{"compound": "sodium iodide", "space_group": "No. 225", "lab value": "longitudinal speed of sound 2.72 km/s (298 K), transverse speed of sound 1.518 km/s (NaCl structure, polycrystal, derived from elastic constants and density, VRH average), Debye temperature 167.5 K (NaCl structure, from elastic constants, near 0 K)", "method": "PET-OMAD-S+D3(BJ) (machine-learned potential)", "speed of sound (longitudinal, polycrystalline) [km s⁻¹]": 2.911, "transverse wave speed cT in a polycrystalline solid [km s⁻¹]": 1.637, "elastic-constant Debye temperature TD [K]": 173.6}
{"compound": "MoN", "space_group": "P63/mmc", "system": "+4.5% shear strain between [11-20] and [1-100]", "method": "PBE", "mean density of states in a window of roughly ±0.2 eV centred on EF [states/eV per atom]": 0.399, "E_strain [meV/atom]": 13.04, "τ [GPa]": 8.890}